Compound & Space group & System & Theory & Remark & Result \\
\hline
ordered In₀.₇₅Ga₀.₂₅As₀.₅Sb₀.₅(100) surface & C2/m, #12 & film thickness 13.4 Å & PBEsol & - & density of states within about 0.2 eV of the Fermi energy 0.349 states/eV per atom \\
Hf4ZnAlN2 & P-6m2 & - & r2SCAN+SOC & - & density of states within about 0.2 eV of the Fermi energy 0.287 states/eV per atom \\
Pd2CuIn4 & R-3m & (10-11) surface, 3.6 Å film & PBEsol & doubtful & density of states within about 0.2 eV of the Fermi energy 0.490 states/eV per atom \\
MoPt₅Cu₄(101) surface & P4/mmm, #123 & film thickness 5.4 Å & optPBE-vdW & - & density of states within about 0.2 eV of the Fermi energy 0.905 states/eV per atom \\
HfPd2Cu & P4/mmm & (110) surface, 4.7 Å film & r2SCAN+rVV10+SOC & doubtful & density of states within about 0.2 eV of the Fermi energy 0.435 states/eV per atom \\
MgYRh & P6̄2m, #189 & - & PBEsol & - & density of states within about 0.2 eV of the Fermi energy 0.552 states/eV per atom; polycrystalline shear modulus in the Voigt-Reuss-Hill approximation 33.36 GPa; E_Hill 88.87 GPa; elastic tensor component C11 126.0 GPa; elastic tensor component C12 60.57 GPa; elastic tensor component C13 76.98 GPa \\
ordered Sr₀.₃₇₅Ca₀.₆₂₅(112̄0) surface & R3̄m, #166 & film thickness 10.0 Å & r²SCAN & doubtful & density of states within about 0.2 eV of the Fermi energy 1.454 states/eV per atom \\
Mg₃Y₃Ir₂Au & - & (101̄0) slab, approximately 13 Å thick, indexed in the ordered unit cell, with La on the outermost Y sites & PBEsol & - & density of states within about 0.2 eV of the Fermi energy 0.633 states/eV per atom \\